| compound | case | functional | Cl-Hf bond distance [Å] | height relative to the topmost heavy atom of the surface before adsorption [Å] |
|---|---|---|---|---|
| adsorbate-free Ir (111) facet | Cl atom (bonded to Hf) of intact adsorbed HfCl4, areal coverage of 0.98 per square nanometer | r2SCAN+rVV10 | 2.33 | 4.0 |